At the RPBE level, As_Si at the Σ11 (113)[1-10] symmetric tilt grain boundary in CaF2-type CoSi2 (0.94 nm² per solute atom) (remark: not checked against measurements) shows a segregation energy at the most stable site, relative to a substitutional site in bulk CoSi2 (negative = favorable segregation) of -0.21 eV.